Simulation summary

Calculations on an ordered monolayer of the phosphonic acid C8H19O3P (R-PO(OH)2 → RPO3H* + H*, R = octyl, H* on a surface anion) on clean (001) surface of monoclinic HfO$_{2}$ (2.53 molecules per nm², 2 per cell) with optB88-vdW on rev-vdW-DF2 geometries (remark: not checked against measurements; protons moved, so the layer isn't quite the equation's product; includes a rearrangement of the surface) yield a reaction energy per molecule (from the uncoated surface and the gas, negative if favourable) of -4.59 eV.

Calculations on an ordered monolayer of the carboxylic acid C12H22O2 (R-COOH → RCOO* + H*, R = undec-10-enyl, H* on a surface anion) on α-Al$_{2}$O$_{3}$ (surface orientation (0001), no adsorbates) (3.41 molecules per nm², 2 per cell) with optB88-vdW on rev-vdW-DF2 geometries (remark: not checked against measurements) yield a reaction energy per molecule (from the uncoated surface and the gas, negative if favourable) of -3.57 eV.

Calculations on an ordered monolayer of the carboxylic acid C13H26O2 (R-COOH → RCOO* + ½ H2, R = dodecyl) on (0001) face of bare cobalt (5.44 molecules per nm², 2 per cell) with rev-vdW-DF2 (remark: not checked against measurements) yield a reaction energy per molecule (from the uncoated surface and the gas, negative if favourable) of -1.94 eV, a reaction energy per area (from the uncoated surface and the gas, negative if favourable) of -10.6 eV/nm² and a work function of the uncoated surface of 5.23 eV.

With BEEF-vdW on rev-vdW-DF2 geometries, we obtain for an ordered monolayer of the sulfonic acid C18H38O3S (R-SO3H → RSO3* + H*, R = octadecyl, H* on a surface anion) on bare monoclinic WO3(001) (3.69 molecules per nm², 2 per cell) (remark: not checked against measurements) a reaction energy per molecule (from the uncoated surface and the gas, negative if favourable) of -1.93 eV.

Calculations on an ordered monolayer of C6H6O (R-OH → RO* + ½ H2, R = phenyl) on bare Cu(111) (4.55 molecules per nm², 2 per cell) with rev-vdW-DF2 (remark: not checked against measurements) yield a reaction energy per molecule (from the uncoated surface and the gas, negative if favourable) of -0.55 eV, a reaction energy per area (from the uncoated surface and the gas, negative if favourable) of -2.5 eV/nm² and a work function of the uncoated surface of 5.07 eV.

Calculations on an ordered monolayer of the phosphonic acid C18H39O3P (R-PO(OH)2 → RPO3H* + ½ H2, R = octadecyl) on (110) face of bare tantalum (5.21 molecules per nm², 2 per cell) with optB88-vdW on rev-vdW-DF2 geometries (remark: not checked against measurements) yield a reaction energy per molecule (from the uncoated surface and the gas, negative if favourable) of -5.09 eV.

Calculations on an ordered monolayer of the amine C12H27N (R-NH2 → RNH2*, R = dodecyl) on clean ($\bar{1}$11) surface of monoclinic ZrO$_{2}$ (4.51 molecules per nm², 2 per cell) with optB88-vdW on rev-vdW-DF2 geometries (remark: not checked against measurements) yield a reaction energy per molecule (from the uncoated surface and the gas, negative if favourable) of -2.34 eV.

With r2SCAN+rVV10 on rev-vdW-DF2 geometries, we obtain for an ordered monolayer of the sulfonic acid C12H26O3S (R-SO3H → RSO3* + H*, R = dodecyl, H* on a surface anion) on adsorbate-free anatase TiO$_{2}$(101) (3.45 molecules per nm², 2 per cell) (remark: not checked against measurements) a reaction energy per molecule (from the uncoated surface and the gas, negative if favourable) of -2.83 eV.

Calculations on an ordered monolayer of the thiol C11H24OS (R-SH → RS* + ½ H2, R = 11-hydroxyundecyl) on bare Mo(110) (4.77 molecules per nm², 1 per cell) with optB88-vdW on rev-vdW-DF2 geometries (remark: not checked against measurements) yield a reaction energy per molecule (from the uncoated surface and the gas, negative if favourable) of -3.70 eV.

With rev-vdW-DF2, we obtain for an ordered monolayer of the silanetriol C12H12O3Si (O-H* + R-Si(OH)3 → O-Si(OH)2R* + H2O, R = biphenyl-4-yl) on (101)-oriented α-cristobalite SiO$_{2}$ with 4.9 × 10¹⁴ single ≡Si-OH groups per cm² (2.45 molecules per nm², 1 per cell) (remark: not checked against measurements; the silanes aren't cross-linked) a reaction energy per molecule (from the uncoated surface and the gas, negative if favourable) of -1.38 eV and a reaction energy per area (from the uncoated surface and the gas, negative if favourable) of -3.4 eV/nm².

Calculations on an ordered monolayer of the amine C18H39N (R-NH2 → RNH2*, R = octadecyl) on (110) face of bare tungsten (4.72 molecules per nm², 1 per cell) with r2SCAN+rVV10 on rev-vdW-DF2 geometries (remark: not checked against measurements) yield a reaction energy per molecule (from the uncoated surface and the gas, negative if favourable) of -2.64 eV and a work function of the uncoated surface of 5.02 eV.

Calculations on an ordered monolayer of the thiol C10H5F17S (R-SH → RS* + ½ H2, R = 1H,1H,2H,2H-perfluorodecyl) on bare TiN(100) (3.74 molecules per nm², 2 per cell) with optB88-vdW on rev-vdW-DF2 geometries (remark: not checked against measurements) yield a reaction energy per molecule (from the uncoated surface and the gas, negative if favourable) of -2.34 eV.

With rev-vdW-DF2, we obtain for an ordered monolayer of the carboxylic acid C12H22O2 (R-COOH → RCOO* + H*, R = undec-10-enyl, H* on a surface anion) on bare (111) surface of Cu$_{2}$O (4.84 molecules per nm², 3 per cell) (remark: not checked against measurements; a non-stoichiometric surface may be more stable; not every molecule is bonded to the surface; protons moved, so the layer isn't quite the equation's product; includes a rearrangement of the surface) a reaction energy per molecule (from the uncoated surface and the gas, negative if favourable) of -2.06 eV and a reaction energy per area (from the uncoated surface and the gas, negative if favourable) of -10.0 eV/nm².

Calculations on an ordered monolayer of the alkyne C14H26 (R-C≡CH → RCC* + ½ H2, R = dodecyl) on (0001) face of bare ruthenium (3.97 molecules per nm², 1 per cell) with optB88-vdW on rev-vdW-DF2 geometries (remark: not checked against measurements) yield a reaction energy per molecule (from the uncoated surface and the gas, negative if favourable) of -3.72 eV.

With r2SCAN+rVV10 on rev-vdW-DF2 geometries, we obtain for an ordered monolayer of the carboxylic acid C9H18O2 (R-COOH → RCOO* + ½ H2, R = octyl) on (111) face of bare gold (5.49 molecules per nm², 2 per cell) (remark: not checked against measurements; without the herringbone reconstruction) a reaction energy per molecule (from the uncoated surface and the gas, negative if favourable) of -0.51 eV and a work function of the uncoated surface of 5.28 eV.

Calculations on an ordered monolayer of the thiol C18H38S (R-SH → RS* + ½ H2, R = octadecyl) on bare Rh(111) (4.02 molecules per nm², 1 per cell) with optB88-vdW on rev-vdW-DF2 geometries (remark: not checked against measurements) yield a reaction energy per molecule (from the uncoated surface and the gas, negative if favourable) of -4.07 eV.